First-principles data

crystal  system  theory  remark  EB(C 1s) (EF = 0, calibrated to one experimental line) [eV]
clean Cu(111) surface  C atom (in C3H9GeO3; bonded to 3 H and O; one of 3 alike) of reacted Ge(OMe)4 (split into C3H9GeO3 (on Cu) and CH3O (on Cu)), θ = 1.14 nm⁻²  RPBE ΔSCF on r²SCAN+rVV10 geometries  its lab check passed, but had no case like this; other products may be lower; the hole is probably overscreened in this small cell; a charge-transfer final state, so the main line may lie higher  286.49